{"compound": "an O vacancy in amorphous InGaZnO4 of low density (4.75 g/cm³)", "system": "168-atom sample no. 2", "method": "HSE06", "remark": "a learned potential made the glass; not checked against measurements; the RPA puts such levels lower in energy", "(+2/0) charge transition level below the conduction band minimum, between the most stable site of each charge state [eV]": 0.23}